Simulation summary

* gas-phase reaction Nb(vinyl)F4 → NbF4 + vinyl: PBE0-D3(BJ) initial-state Nb-C bond length for the ligand that is lost 2.119 angstrom, total WMBO to the leaving ligand 0.91, relaxed force constant of the breaking bond 233 N/m, Q_Bader(L), L = leaving ligand, reactant geometry -0.31 e, vertical electronic dissociation energy (unrelaxed fragments) 336 kJ mol⁻¹